Computed values

compound, space group, functional, reflectance at 450 nm [%], reflectance at 550 nm [%], reflectance at 633 nm [%], reflectance at 650 nm [%]
rhombohedral Al10Sr7, R-3m, r²SCAN, 51, 54, 55, 54